Calculated properties

[rev-vdW-DF2] Ru(Me-amd)2(CO)2 adsorbed on Ru(10-15) precovered with 5.9 Si per nm², 1.69 nm² cell, Me-amd: N,N'-dimethylacetamidinate (remark: this method missed its lab check on clean surfaces; an adsorbed state may be short-lived; the clean surface was searched harder than the layer; it binds differently on the clean surface): E_ads − E_ads(clean surface), positive if weaker = 3.01 eV
[harmonic transition-state theory on r²SCAN+rVV10//rev-vdW-DF2] NH2(a) → NH(a) + H(a) on the Ir(100) facet (remark: the same calculation in rev-vdW-DF2 missed its lab check on barriers): log₁₀ of the forward rate constant kf (s⁻¹) at 200 °C = 1.7, log₁₀ of the forward rate constant kf (s⁻¹) at 300 °C = 3.7, log₁₀ of the forward rate constant kf (s⁻¹) at 400 °C = 5.2, lg(k_rev/s⁻¹) at 300 °C, site-normalised, unit coverages = 2.9
[HSE06 on r²SCAN geometries] amorphous form of In2O3, O atom (bonded to 4 In at 2.10 to 2.49 Å) (the higher in coupling of 2 such), non-defective cell, melt-quench realization 6 (remark: such values missed their lab check; a learned potential made the glass): NQCC C_Q for ¹⁷O = 3.61 MHz
[r²SCAN+rVV10] perovskite-type BaTiO3 containing 2 K on Ba sites and 2 Nb on Ti sites per 8 formula units, space group Cm, single quasi-random configuration, relaxed stress-free cell (remark: not checked against measurements): mean K–X distance (X = bonded atom) = 2.847 Å, minimum first-shell bond length R_min of K = 2.802 Å, effective coordination number of K = 11.9, maximum displacement d_max of K from its ideal site = 0.08 Å, mean Ba–X distance (X = bonded atom) = 2.825 Å, minimum first-shell bond length R_min of Ba = 2.722 Å
[PBEsol ΔSCF on HSE06 geometries] a-SiO2/a-InGaZnO4 stack, Zn atom (bonded to 1 N at 1.91 Å and 3 O at 1.92 to 2.08 Å; bonded to the added N; 0.5 Å into the amorphous InGaZnO4 from the interface) at an O vacancy with added N (charge +1; 0.3 Å into the amorphous InGaZnO4 from the interface) in a stack (remark: atoms' shifts narrowly missed their lab check; one small model of the interface; includes a wider rearrangement of the stack): ΔBE(Zn 2p) vs. the interior mean of defect-free amorphous InGaZnO4 = 0.31 eV, Zn 2p binding energy shift due to initial-state effects, relative to the line averaged over the interior of the amorphous InGaZnO4 before the defect is introduced = 0.44 eV, total minus initial-state Zn 2p BE shift, both measured from the mean line inside the amorphous InGaZnO4 with the defect absent = -0.13 eV
[r²SCAN] a-In–Ga–Zn–O with cation ratio In:Ga:Zn = 2:1:3, Zn atom (bonded to 4 O and 1 H; to 4 O without the defect; 1.66 Å from the defect) at interstitial H (charge -1; as H on metal; nearest metals Zn at 1.6 Å, Zn at 1.7 Å, Zn at 2.8 Å, Zn at 2.8 Å and Ga at 3.0 Å) (remark: such values missed their lab check; a learned potential made the glass; usually not the lowest form at this charge): ⁶⁷Zn C_Q = 16.8 MHz, ηQ = 0.54
[ωB97X-D3(BJ)] SiF4 + SiH2I2 → SiF3I + SiH2FI ligand-exchange transition state in the gas phase, on the singlet surface: breaking Si–F bond length = 1.98 Å, Mayer bond index of the breaking Si···F bond = 0.47, breaking Si–I bond length = 2.68 Å, Mayer bond index of the breaking Si···I bond = 0.66, Si···I separation in the nascent bond = 2.48 Å, MBO of the forming Si–I bond = 0.92
[rev-vdW-DF2] bare tetragonal SrTiO3(001), TiO2-ended, ordered monolayer of the thiol C18H38S (R-SH → RS* + H*, R = octadecyl, H* on a surface anion), coverage 4.95 molecules nm⁻², 3 per surface cell (remark: this kind of calculation missed its lab check; such changes were mostly too negative; protons moved, so the layer isn't quite the equation's product): work function shift ΔΦ on coating (vacuum-level step, excluding band bending) = -0.28 eV
[HSE06 on r²SCAN geometries] a-In–Ga–Zn–O with cation ratio In:Ga:Zn = 3:1:2, O atom (bonded to 1 In, 1 Ga and 2 Zn; 3.94 Å from the defect) at interstitial H (charge -1; as H on metal; nearest metals Ga at 1.7 Å, In at 1.9 Å, In at 2.3 Å, Zn at 3.2 Å and Ga at 3.5 Å) (remark: such values missed their lab check; a learned potential made the glass; usually not the lowest form at this charge): NQCC C_Q for ¹⁷O = -2.62 MHz
[rev-vdW-DF2] the reaction CH3CCHC* → CH2CCHC* + H* on Al/Ru-terminated RuAl(110) (remark: not checked against measurements): surface reaction energy ΔE, each adsorbate in its own cell = -0.20 eV
[HSE06] vacant O site in amorphous In–Ga oxide (In:Ga = 3:1), average of 3 sites, O surrounded by 1 In + 2 Ga (remark: a learned potential made the glass; not checked against measurements; the RPA puts such levels lower in energy; leaves out sites that trap nothing; some of its traps are shallow in r2SCAN, and may ionise in a larger cell): (2+/0) charge transition level below the CBM = -0.62 eV, energy of the conduction band minimum relative to the (+2/0) transition level, after any downhill hop at each charge = -0.53 eV
[RPBE at r²SCAN's lattice] HfSiO4 (space group I41/amd), B–vacancy complex (BSi–VO), charge +1, Cs symmetry, local vibrational mode: the highest of 3 (remark: its lab check passed, but had no case like this): harmonic wavenumber ν̃ = 1241 cm⁻¹
[rev-vdW-DF2//r²SCAN+rVV10] a-Si3N4 with coverages of 4.3 nm⁻² for F and 4.3 nm⁻² for NH, etch step H(g) → H (on the site's neighbour N), with none of the surface's bonds parted (the first reaction of H• near the Si-N back bond (to *NH) of (*N)2(*NH)SiF), near the site: one N that starts bonded to H at 1.01, Si at 1.69 and Si at 1.71 Å, 1.16 nm² cell (remark: r2SCAN+rVV10 missed its lab check on barriers; another bond may react more easily; its edge-sharing tetrahedra may be unusually reactive; one patch of a glass that a learned potential made; one site of one small amorphous model; semilocal DFT tends to lower or remove radicals' barriers; the surface is metastable, as it has a lower form): ΔE‡ relative to the adsorbed reactants = 0.54 eV, transition-state energy relative to the separated reactants = 0.43 eV, Ea (reverse) = 1.26 eV, Ea,overall (largest value of later-state energy minus earlier-state energy) = 0.54 eV
[harmonic transition-state theory on optB88-vdW//rev-vdW-DF2] the reaction CO* → C* + O* on Mo(110) precovered with 6.2 Br per nm², 1.12 nm² cell (remark: the same calculation in rev-vdW-DF2 missed its lab check on clean surfaces' barriers; the barrier may be too high, as the path starts above the reactants' lowest state; any barrier to entering the layer is left out): base-10 logarithm of the reaction probability per incident gas molecule at 300 °C, if not blocked by the layer = 0.0
[HSE06 on r²SCAN geometries] amorphous ternary oxide containing gallium and zinc in a mole ratio of 5 to 1, Ga atom (bonded to 4 O; 3.81 Å from the defect) at interstitial H (charge -1; as H on metal; nearest metals Zn at 1.7 Å, Ga at 1.7 Å, Zn at 2.8 Å, Ga at 3.1 Å and Ga at 3.1 Å) (remark: such values missed their lab check; a learned potential made the glass; usually not the lowest form at this charge): NQCC C_Q for Ga-71 = -18.2 MHz
[rev-vdW-DF2] a parallel bilayer of MoS2 sliding from AbA BcB to AbA CaC stacking, at -2% biaxial strain, sites lettered from the bottom, anions in capitals (remark: not checked against measurements; this method probably binds layers somewhat too strongly): binding energy between the layers = 22.76 meV Å⁻², interlayer slip barrier = 14.89 meV per unit cell, area-normalised energy barrier to interlayer sliding = 1.789 meV Å⁻²